Simulation summary

* Na3AsS3 (space group P213, No. 198): G0W0@r2SCAN computed QP gap at the G0W0 level 4.30 eV
* SrLaH5 (space group I41md, No. 109): G0W0@r2SCAN computed QP gap at the G0W0 level 2.55 eV
* BaMg2Si2O7 (space group Cmcm, No. 63): G0W0@r2SCAN computed QP gap at the G0W0 level 7.56 eV
* In3AsO7 (space group Cmcm, No. 63): G0W0@r2SCAN computed QP gap at the G0W0 level 2.90 eV